Simulation summary

1. bare Ta(110), surface Ta atom (bonded to 10 Ta, and to Al of the adsorbate; level with the adsorbate-free surface's top heavy atom) beside the adsorbed product of the step AlCl3 → AlCl2* + Cl*, coverage 0.81 per nm²: r²SCAN ΔSCF on r²SCAN+rVV10 geometries (remark: its lab check passed, but had no case like this; the product may have lower forms) Ta 4f7/2 core-level binding energy relative to E$_{F}$ (calibrated against one experimental peak) 21.73 eV, Ta 4f7/2 CLS relative to the substrate component 0.16 eV, Ta 4f7/2 XPS shift due to initial-state effects, measured from the substrate's own peak 0.20 eV, final-state component of the Ta 4f7/2 CLS (referenced to the substrate line) -0.04 eV
2. bare cubic TaN(100), distorted, surface Ta atom (bonded to 5 N, and to 2 C of the adsorbate; 0.6 Å below the adsorbate-free surface's top heavy atom; one of 2 alike) beside intact adsorbed benzene, coverage 0.65 per nm²: r²SCAN ΔSCF on r²SCAN+rVV10 geometries (remark: its lab check passed, but had no case like this; the thin slab distorts; the surface is metastable, as it has a lower form; the slab is probably too thin, so it may be 0.4 eV off; its calibration, in a metal, may not carry over) Ta 4f7/2 core-level binding energy relative to E$_{F}$ (calibrated against one experimental peak) 23.92 eV